Simulation summary

Q: What does r2SCAN with semicore states give for an O atom (bonded to 2 Ga at 1.79 to 1.84 Å) in amorphous-phase Ga$_{2}$O$_{3}$ (no defects, quench #6) (remark: such values missed their lab check; a learned potential made the glass)?
A: The quadrupole coupling C_Q of ¹⁷O is -5.96 MHz.

Task: estimate the RPBE on r2SCAN geometries result for Cu diffusion via vacancies in orthorhombic TiSi (space group Pnma) (substituting for Si, with an Si vacancy partner, cell setting b < c < a) (remark: the same calculation in r2SCAN missed its lab check; an upper bound).
Answer: activation energy of diffusion at a fixed vacancy concentration 2.77 eV

Task: estimate the r2SCAN ΔSCF on HSE06 geometries result for a Si atom (bonded to 1 H at 1.51 Å, 1 O at 1.72 Å and 3 Si at 2.36 to 2.45 Å; bonded to the added H; 0.4 Å into the Si0.75Ge0.25 from the interface) at interstitial H (charge -1; 0.1 Å into the Si0.75Ge0.25 from the interface) in a stack of SiO2 on Si0.75Ge0.25(110) strained to Si (remark: atoms' shifts narrowly missed their lab check; one small model of the interface; the frozen core made Si's shifts 12% too large in test molecules).
Answer: core-level Si 2p binding-energy shift (relative to the same atom without the defect) -0.88 eV

Task: estimate the rev-vdW-DF2 result for solid Gd(thd)3(C7H10N2) (C7H10N2 has SMILES CN(C)c1ccncc1) (molecular crystal, space group P21, 2 formula units per primitive cell, hypothetical packing copied from the Tb analogue).
Answer: density 1.336 g/cm³ and lattice constant along the unique axis 18.763 Å

Task: estimate the r2SCAN on HSE06 geometries result for Zn incorporated on the B sublattice in c-BN (charge +1, spin 1, about C3v symmetry, nucleus: B with 4 N at 1.54 to 1.57 Å, 1.54 Å from the atom with the most spin, mean of 6 alike) (remark: in a test radical the isotropic part was over 25% off the all-electron value).
Answer: isotropic ¹¹B hyperfine coupling a -6.53 MHz and axial ¹¹B hyperfine coupling b (A∥ = a + 2b) 0.69 MHz

Q: What does ωB97M-V//r2SCAN+rVV10 give for SiH$_{2}$Cl$_{2}$ on clean sphalerite-structure ZnS(110) (molecular adsorption, coverage 0.82 nm⁻²) (remark: the same calculation in r2SCAN+rVV10 missed its lab check)?
A: The adsorption energy (negative if bound) is -0.67 eV.

Task: estimate the G0W0@ωB97X-D3(BJ)//ωB97X-D3(BJ) result for gaseous GeMe(vinyl) (name: methyl(vinyl)germanium).
Answer: binding energy of occupied level 7 (counted from the highest, with levels of like energy grouped) 19.0 eV

Q: What does r2SCAN give for the Zr–vacancy pair moving on the In sublattice in cubic InP (space group F$\bar{4}$3m) (path: the lowest for long-range travel, charge -2)?
A: The migration barrier is 1.63 eV.

Q: What does rev-vdW-DF2 give for a subsurface N interstitial in RhAl(110) (Al/Rh termination) (weakest-bound of 4 N_ads per cell (5.3 nm⁻²) taken to its lowest-energy site with depth between 2.15 and 4.3 Å, the rest remaining N_ads) (remark: this method missed its lab check on pure metals; reference state: metastable, as a structure with two adatoms bonded lies lower)?
A: The energy relative to N on the surface is 1.90 eV.

Q: What does harmonic transition-state theory on r2SCAN+rVV10//rev-vdW-DF2 give for the elementary step cyclo[C(CCH$_{3}$)CHCHCHCH]* → cyclo[C(CCH$_{2}$)CHCHCHCH]* + H* on the Co/Si-terminated CoSi$_{2}$(110) surface (remark: the same calculation in rev-vdW-DF2 missed its lab check on barriers; the surface itself rearranges)?
A: The log10 of the forward rate constant in s⁻¹ (200 °C) is 4.7, the log10 of the forward rate constant in s⁻¹ (300 °C) is 6.1 and the log10 of the forward rate constant in s⁻¹ (400 °C) is 7.0.

Task: estimate the r2SCAN+rVV10//rev-vdW-DF2 result for the reaction CH3N* → CH2N* + H* on Al-terminated NiAl(100) (remark: not checked against measurements).
Answer: reaction energy (each species adsorbed separately) -0.11 eV

Q: What does rev-vdW-DF2 give for the loss of one Br atom from adsorbed MoBr$_{4}$ to the Mo(110) surface, leaving MoBr$_{3}$* and Br*, at a CO precoverage of 10.7 per nm² (lateral cell area: 1.12 nm²) (remark: this method missed its lab check on clean surfaces' barriers; any barrier to entering the layer is left out)?
A: The energy of the transition state relative to the gas-phase reactant is -1.54 eV.

Task: estimate the PBEsol at r2SCAN's lattice result for a defect pair of Ta incorporated on the Zr sublattice and a H interstitial defect in monoclinic ZrO$_{2}$ (space group P2$_{1}$/c) (charge -1, C1 symmetry, local vibrational mode: the highest of 3, mainly a stretch of Ta-H).
Answer: harmonic wavenumber 1658 cm-1

Q: What does HSE06 give for a defect pair of Li incorporated on the Mg sublattice and N incorporated on the O sublattice in cubic MgO (space group Fm$\bar{3}$m) (most favourable atomic arrangement for each defect charge) (remark: an unsure charge correction; not checked against measurements)?
A: The relaxation volume (charge +3, Fermi level at the valence band top) is 15.5 Å³ and the relaxation volume (charge +3, Fermi level at the conduction band bottom) is 46.5 Å³.

Q: What does HSE06 + one-dimensional multiphonon theory give for interstitial W in monoclinic HfO2 (space group P21/c) (net spin 1 μB at charge +1 and 0 μB at charge 0) (remark: the spin is unsure; other routes probably dominate; such values missed their lab check badly, and real capture can be far faster)?
A: The direct multiphonon capture cross-section at 300 K (electron capture at charge +1) is 6e-15 cm², the direct multiphonon capture cross-section at 150 K (electron capture at charge +1) is 8e-15 cm², the direct multiphonon capture cross-section at 450 K (electron capture at charge +1) is 5.5e-15 cm², the direct multiphonon capture coefficient at 300 K (electron capture at charge +1) is 5.6e-08 cm³/s and the activation energy of the capture cross-section near 300 K (electron capture at charge +1) is -0.01 eV.

Task: estimate the r2SCAN-D4/SMD//B3LYP-D4 result for the aqueous cleavage of the Si-O bond of SiF-O at a corner of the cube Si8O12, whose other corners bear H (a cluster model of SiO2) by HF2⁻ (explicit solvation by 3 further H2O, 1 mol dm⁻³ etchant, by an associative mechanism) (remark: this method missed its lab check; in ωB97M-V/SMD it lies below a neighboring minimum, so is no barrier from that side).
Answer: Gibbs energy of the third transition state relative to the separated reactants (H transfer, 25 °C) 18.5 kJ/mol

Task: estimate the r2SCAN+rVV10 result for a shorted capacitor of wurtzite Ga0.67Sc0.33N (0001) between Zr-ended ZrB2(0001) electrodes (8 cation planes thick, ordered alloy with zigzag chains of the rarer cation, AlB2-type ZrB2 strained to fit the film, single domain) (remark: not checked against measurements; an interface reacted; carriers spilled into the film in r2SCAN+rVV10, so barriers and fields reflect a pinned band edge, not the interface).
Answer: out-of-plane zero-field polarization of the structure in the film's middle (counted from the layered hexagonal structure) 122.3 μC/cm² and electric displacement field in the film's middle 128.5 μC/cm²

Q: What does DD-r2SCAN give for a defect pair of S incorporated on the N sublattice and Zn incorporated on the Ga sublattice in hexagonal GaN (most favourable atomic arrangement for each defect charge) (remark: not checked against measurements)?
A: The lowest principal value of the elastic dipole (positive if it expands the crystal) (charge 0) is 16.2 eV, the middle principal value of the elastic dipole (positive if it expands the crystal) (charge 0) is 17.1 eV and the highest principal value of the elastic dipole (positive if it expands the crystal) (charge 0) is 17.8 eV.

Q: What does HSE06 on r2SCAN geometries give for an In atom (bonded to 6 O; 3.42 Å from the defect) at an O vacancy (charge +2; the missing O was bonded to 1 In and 2 Ga; nearest metals Ga at 2.1 Å, Ga at 2.2 Å, In at 2.8 Å, In at 3.4 Å and In at 3.5 Å) in amorphous In-Ga-Zn oxide (In:Ga:Zn = 3:1:1) (remark: such values missed their lab check, which had only other elements; a learned potential made the glass)?
A: The quadrupole coupling C_Q of ¹¹⁵In is -318 MHz.

Task: estimate the r2SCAN+rVV10 result for a 2-atom Mg cluster on α-cristobalite SiO2(101) with 2.4 OSiMe3 and 2.4 OH per nm² (unreacted with the surface) (remark: this method missed its lab check; an atom lies within the surface).
Answer: energy of the heaped or upright form less the flat-lying form -0.07 eV

Q: What does LAK on r2SCAN geometries give for an In atom (bonded to 5 O; 3.68 Å from the defect) at an O vacancy holding one H (charge +1; as H on metal; the missing O was bonded to 4 Zn; nearest metals Zn at 1.9 Å, Zn at 2.0 Å, Zn at 2.1 Å, Zn at 3.1 Å and Zn at 3.1 Å) in amorphous In-Zn mixed oxide with a molar In-to-Zn ratio of 1:5 (remark: such values missed their lab check, which had only other elements; a learned potential made the glass)?
A: The quadrupole coupling C_Q of ¹¹⁵In is -188 MHz.

Task: estimate the r2SCAN+rVV10 result for the etch step (*N)3SiF + CF4(g) → (*N)2SiF2 + *N(CF3) (CF4 breaking the Si-N back bond) on amorphous Si3N4 with 4.3 F and 4.3 NH per nm² (at the Si that starts bonded to F at 1.58, N at 1.73, N at 1.77 and N at 1.80 Å, whose 1.73 Å bond breaks, 1.16 nm² cell) (remark: a structure isn't fully relaxed; one patch of a glass that a learned potential made; one site of one small amorphous model; the surface is metastable, as it has a lower form).
Answer: zero-point correction to the activation barrier (from the adsorbed state) -0.05 eV and zero-point correction to the transition-state energy (relative to the separated reactants) -0.04 eV

Task: estimate the PBEsol on rescaled r2SCAN geometries result for an unsupported (101) film with a thickness of 0.36 nm, made of tetragonal Os$_{2}$Al$_{3}$ (space group I4/mmm) ([010] transport at 300 K, 6-atomic-layer slab with two Al-terminated surfaces, each cleaved 0.59 Å above the underlying Al layer) (remark: not checked against measurements).
Answer: ballistic conductance per width 2.71 G₀/nm, ballistic conductance per cross-sectional area 0.578 ×10¹⁵ S/m², ratio to the bulk's ballistic conductance per area 1.04 and ratio to the bulk's conductivity (at the same constant relaxation time) 0.566

Task: estimate the r2SCAN+rVV10 result for the etch step *Zn + *OH + HF(g) + H2O(g) → *Zn-F + H2O(g) + H2O(g) (HF turning OH into H2O, with H2O as the proton's relay) on hydroxylated wurtzite ZnO(0001) slab with 5.6 bridging OH per square nanometre (1.08 nm² slab model) (remark: other bonds change too; the polar slab has an unscreened field; the saddle covers only a later part of the step).
Answer: change in the cell's outward dipole (at the transition state, from the surface before the step) -0.50 e Å